reaction Ni(iPr-dad)2(g) + 24 N2O(g) → Ni(s) + 12 CO2(g) + 4 HCN(g) + 14 H2(g) + 24 N2(g), iPr-dad: 1,4-diisopropyl-1,4-diazabutadiene; r2SCAN+rVV10//rev-vdW-DF2 (remark: this method missed its lab check, putting depositions too far uphill); ΔE<sub>rxn</sub> (electronic) -45.18 eV; thermodynamic driving force as ΔG of reaction at 200 °C, each gas at 1 bar -68.85 eV; thermodynamic driving force as ΔG of reaction at 300 °C, each gas at 1 bar -72.92 eV; thermodynamic driving force as ΔG of reaction at 400 °C, each gas at 1 bar -77.07 eV
net reaction W(CH<sub>3</sub>)<sub>6</sub>(gas) + 12 O<sub>3</sub>(gas) → W(solid) + 6 CO<sub>2</sub>(gas) + 9 H<sub>2</sub>(gas) + 12 O<sub>2</sub>(gas); r2SCAN+rVV10//rev-vdW-DF2 (remark: this method missed its lab check, putting depositions too far uphill); ΔE<sub>rxn</sub> (electronic) -45.02 eV; thermodynamic driving force as ΔG of reaction at 200 °C, each gas at 1 bar -54.74 eV; thermodynamic driving force as ΔG of reaction at 300 °C, each gas at 1 bar -56.50 eV; thermodynamic driving force as ΔG of reaction at 400 °C, each gas at 1 bar -58.26 eV